Computed values

We ran r²SCAN ΔSCF on r²SCAN+rVV10 geometries on a surface Mo atom (bonded to 10 Mo, and to 5 C of the adsorbate; 0.3 Å above the adsorbate-free surface's top heavy atom) beside the adsorbed product of the step C5H5* → C5H4* + H* (earlier: Cp is adsorbed alone) on pristine Mo(110) (areal coverage of 0.89 per square nanometer) (remark: its lab check passed, but had no case like this; the product may have lower forms) and found that its Mo 3d5/2 BE (vs. EF, one-point calibration to experiment) is 228.11 eV, its EB(Mo 3d5/2) − EB(substrate Mo 3d5/2) is 0.21 eV, its initial-state contribution to the substrate-referenced molybdenum 3d5/2 binding-energy shift is 0.26 eV and its core-hole screening contribution to the Mo 3d5/2 BE shift relative to the substrate signal is -0.05 eV.